Calculated properties

CH4 adsorbed on α-quartz SiO2(0001) with 9.7 geminal silanols per nm², coverage 0.70 per nm², intact / RPBE-D3//r2SCAN+rVV10 (remark: the same calculation in r2SCAN+rVV10 missed its lab check) / energy of adsorption, negative when adsorption is favorable: -0.14 eV